First-principles data

r²SCAN gives a (010)-oriented Al₄AsP₃ surface in Cm, #8 (3.9 Å thick film) an EA of 3.63 eV.
GGA-PBE predicts that a (100)-oriented S₃SeTeZn₅ surface in Imm2, #44 (8.0 Å thick film) has an EA of 3.78 eV.
GGA-PBEsol gives the (101̄0) face of lead tin sulfide (PbSnS₂) in R3̄m, #166 (7.3 Å thick film) an EA of 4.30 eV.
LDA predicts that a sheet of In₂SSe in P6₃mc, #186 (layer number N = 1) (remark: doubtful) has an EA of 4.91 eV.
LDA predicts that the (100) surface of NaZnSb in P4/nmm (8.8 Å film) has an EA of 3.10 eV.
HSE06@PBE predicts that a (001)-oriented HLi₄P surface in I4₁/a, #88 (15.1 Å thick film) has an EA of 1.80 eV.
HSEsol predicts that a sheet of CdGeBrCl5 (remark: doubtful) has an EA of 4.70 eV.
HSE06@PBE predicts that the (100) surface of IrSbTe in Pca21 (12.8 Å film) has an EA of 4.52 eV.